DFT results

DFT (r2SCAN) gives the Hᵢ–N(O) center in hexagonal lanthana (charge 0, at a 6-fold site of O, C3v symmetry, atom: the defect's H, with 1 N and 3 La as neighbours) an on-site IFC along the stiffest principal axis (rest of the lattice fixed) of 39.9 eV/Å², a self-force constant along the middle principal axis with the rest of the lattice frozen of 2.41 eV/Å², a minimum principal value of the onsite force-constant tensor Φii (all other atoms clamped) of 2.33 eV/Å² and a ΔZPE (H − D, harmonic approximation) of 86 meV.
r2SCAN+rVV10 gives one HF molecule in organosilicate glass (SiCOH) with one methyl group to three Si (modelled as Si30C10O55H30) (at one cell's bottleneck, centred 2.55 Å from the nearest atom of the undisturbed glass, closest contact H to O 2.01 Å, at the transition state) (remark: the glass is a bond-switching model; a lower path may be missing) a largest harmonic wavenumber of the guest species with the host immobilized of 3930 cm^-1, a rigid-host harmonic frequency ω of guest mode 2 (in descending order of frequency) of 480 cm^-1, a 3rd highest harmonic frequency of the guest (host atoms fixed) of 200 cm^-1, a harmonic wavenumber ν̃ of the 4th highest guest mode in a rigid glass matrix of 100 cm^-1 and a harmonic wavenumber ν̃ of the 5th highest guest mode in a rigid glass matrix of 50 cm^-1.